Crystal; System; Method; Remark; Result
NbOI2 monolayer (NbOI2 structure type); under +2% uniaxial strain along the halogen-bridged direction, M–O chain axis clamped, relaxed from polar starting geometry; r²SCAN+rVV10; not checked against measurements; "lattice constant along the metal-oxygen chain axis 3.894 Å; lattice vector length along the halogen-bridged axis 7.661 Å; height difference h between the uppermost and lowermost atomic planes 4.56 Å; metal dimerisation, long minus short metal-metal distance across the halogen bridges 1.304 Å; 2D in-plane polarization P_in 110 pC/m; effective charge from the dipole moment per metal atom divided by its polar displacement 9.6 e"
an NbOI2-type monolayer of TiOCl2; relaxed from a polar start; r²SCAN+rVV10; another form is lower than the polar one; "lattice constant along the metal-oxygen chain axis 3.747 Å; lattice vector length along the halogen-bridged axis 6.940 Å; metal dimerisation, long minus short metal-metal distance across the halogen bridges 0.000 Å"